Computed values

crystal  space group  system  method  remark  result
Ta₃Ru  #225  fixed Ta₃Nb cell  DFT-PBEsol  -  density of states within about 0.2 eV of the Fermi level 0.673 states/eV per atom; mean Fermi velocity 4.693 10⁵ m/s; Drude plasma energy (mean over directions) 5.446 eV; resistivity times mean free path, ρλ (mean over directions) 10.53 10⁻¹⁶ Ω m²
W3Mo2C5  P-6m2  -  hybrid DFT (HSE06)  -  density of states within about 0.2 eV of the Fermi level 0.116 states/eV per atom
MnFe2  Cmcm  +1.2% biaxial strain in the (100) plane  DFT-PBEsol  -  density of states within about 0.2 eV of the Fermi level 1.202 states/eV per atom; energy relative to the unstrained cell 5.782 meV/atom; mean in-plane stress, positive in tension 7.517 GPa
Hf₂CSn MAX phase  -  -  OFR2  -  density of states within about 0.2 eV of the Fermi level 0.376 states/eV per atom
Tl₂PBi  #122  -  DFT-PBEsol  -  density of states within about 0.2 eV of the Fermi level 0.139 states/eV per atom
PtAu  Pm-3m  -  BEEF-vdW  -  density of states within about 0.2 eV of the Fermi level 0.873 states/eV per atom; mean Fermi velocity 4.212 10⁵ m/s
LaScRu  #129  -  DFT (r2SCAN)  -  density of states within about 0.2 eV of the Fermi level 0.700 states/eV per atom; Drude plasma energy (mean over directions) 2.850 eV; Drude plasma energy (in the basal plane) 2.988 eV; Drude plasma energy (along c) 2.550 eV; resistivity times mean free path, ρλ (mean over directions) 20.87 10⁻¹⁶ Ω m²; resistivity times mean free path, ρλ (in the basal plane) 18.86 10⁻¹⁶ Ω m²
InTl2  I4/mmm  -  vdW-DF-cx  -  density of states within about 0.2 eV of the Fermi level 0.455 states/eV per atom; mean Fermi velocity 9.531 10⁵ m/s
BaSrZnGe  Amm2  -  DFT (r2SCAN)  -  density of states within about 0.2 eV of the Fermi level 0.577 states/eV per atom; mean Fermi velocity 2.103 10⁵ m/s; Drude plasma energy (mean over directions) 1.513 eV; resistivity times mean free path, ρλ (mean over directions) 55.45 10⁻¹⁶ Ω m²
ZrTiTe₄  #12  -1.2% uniaxial strain parallel to [100]  HSE06+D3(BJ)  -  density of states within about 0.2 eV of the Fermi level 0.226 states/eV per atom
SiGe  #146  P = 2.5 GPa  GAM  -  density of states within about 0.2 eV of the Fermi level 0.081 states/eV per atom
TaHfCN  #160  -  DFT-PBEsol  -  density of states within about 0.2 eV of the Fermi level 0.291 states/eV per atom; mean Fermi velocity 7.853 10⁵ m/s; Drude plasma energy (mean over directions) 7.002 eV; Drude plasma energy (in the basal plane) 7.592 eV; Drude plasma energy (along c) 5.637 eV; resistivity times mean free path, ρλ (mean over directions) 8.844 10⁻¹⁶ Ω m²
Hf₄Ga₂CN  #164  -  WC  doubtful: the average over energy may be far from the value at the Fermi level itself, and can even change the other way  density of states within about 0.2 eV of the Fermi level 0.338 states/eV per atom
HfCuNi  I4mm  on the lattice of HfPdNi  DFT (r2SCAN)  -  density of states within about 0.2 eV of the Fermi level 0.379 states/eV per atom; mean Fermi velocity 4.990 10⁵ m/s; Drude plasma energy (mean over directions) 4.278 eV; Drude plasma energy (in the basal plane) 4.530 eV; Drude plasma energy (along c) 3.721 eV; resistivity times mean free path, ρλ (mean over directions) 14.69 10⁻¹⁶ Ω m²
LaAgGa₂Al  #44  -  DFT-PBEsol  -  density of states within about 0.2 eV of the Fermi level 0.258 states/eV per atom; shear modulus (Hill average) 42.19 GPa; Young's modulus (Hill average) 108.5 GPa; Drude plasma energy (mean over directions) 3.910 eV; resistivity times mean free path, ρλ (mean over directions) 23.04 10⁻¹⁶ Ω m²; Poisson's ratio (Hill average) 0.285
SrLaCo  #63  -  vdW-DF  -  density of states within about 0.2 eV of the Fermi level 1.117 states/eV per atom
Pd2Ga2Ge  P-3m1  -  HISS  -  density of states within about 0.2 eV of the Fermi level 0.194 states/eV per atom
TiAlSi  #63  fixed TiGaSi cell  DFT-PBEsol  -  density of states within about 0.2 eV of the Fermi level 0.519 states/eV per atom; Drude plasma energy (mean over directions) 4.231 eV; resistivity times mean free path, ρλ (mean over directions) 12.99 10⁻¹⁶ Ω m²
Ru₂PtAl₃  #65  -  DFT (LDA)  -  density of states within about 0.2 eV of the Fermi level 0.273 states/eV per atom
ScRh₂NiB  #123  biaxially strained by +1.5% in the (110) plane  DFT (r2SCAN)  -  density of states within about 0.2 eV of the Fermi level 0.059 states/eV per atom; energy relative to the unstrained cell 6.173 meV/atom; mean in-plane stress, positive in tension 5.004 GPa
HfTi₂O  #65  -  hybrid DFT (HSE06)  -  density of states within about 0.2 eV of the Fermi level 0.384 states/eV per atom; mean Fermi velocity 4.258 10⁵ m/s; shear modulus (Hill average) 115.7 GPa; Young's modulus (Hill average) 281.5 GPa; Poisson's ratio (Hill average) 0.216; longitudinal speed of sound in a polycrystal 6.190 km/s
HfTaB₄  #191  fixed HfZrB₄ cell  revTPSS  -  density of states within about 0.2 eV of the Fermi level 0.238 states/eV per atom
CdGa₂Te₄  #166  -  DFT (r2SCAN)  -  density of states within about 0.2 eV of the Fermi level 0.120 states/eV per atom
Nb  Fddd  -  r²SCAN+SOC  -  density of states within about 0.2 eV of the Fermi level 1.063 states/eV per atom; mean Fermi velocity 5.805 10⁵ m/s
BaScZn4  Pmmm  -  PBEsol+SOC  -  density of states within about 0.2 eV of the Fermi level 0.709 states/eV per atom
YScPdPt  #38  -  r²SCAN+SOC  -  density of states within about 0.2 eV of the Fermi level 0.631 states/eV per atom; mean Fermi velocity 4.196 10⁵ m/s
RuCu2  Immm  -  MS1  -  density of states within about 0.2 eV of the Fermi level 1.030 states/eV per atom; mean Fermi velocity 3.656 10⁵ m/s
Pb4CGe3  P-4m2  -  hybrid DFT (HSE06)  -  density of states within about 0.2 eV of the Fermi level 0.213 states/eV per atom
Ba₂TiMnSe₆  #164  -  DFT (LDA)  not the ground state  density of states within about 0.2 eV of the Fermi level 0.343 states/eV per atom; spin polarisation near the Fermi level -4.25 %; largest spin moment on one atom 2.675 μB
Sc₂Co₃Ga  #166  P = 10 GPa  hybrid DFT (HSE06)  -  density of states within about 0.2 eV of the Fermi level 0.439 states/eV per atom
Au₂Pd₃In  #187  -  vdW-DF-cx  -  density of states within about 0.2 eV of the Fermi level 1.264 states/eV per atom
TiTaMnNi  #216  -  OFR2  -  density of states within about 0.2 eV of the Fermi level 1.113 states/eV per atom; mean Fermi velocity 2.832 10⁵ m/s